Computed values

HSE06 ΔSCF on r²SCAN+rVV10 geometries gives a surface Zn atom (bonded to 3 O, and to O of the adsorbate; 1.4 Å below the adsorbate-free surface's top heavy atom; one of 2 alike) beside intact adsorbed Mo(CO)6 on hydroxylated (0001) slab of wurtzite ZnO (bridging OH: 5.6 nm⁻²) (θ = 0.92 nm⁻²) (remark: its lab check passed, but had no case like this; the slab has an unscreened polarization field; the slab's own field lowers the top's lines by roughly 0.2 eV against the substrate's; a bond of the surface opens) a Zn 2p3/2 BE shift from the substrate signal of 0.23 eV.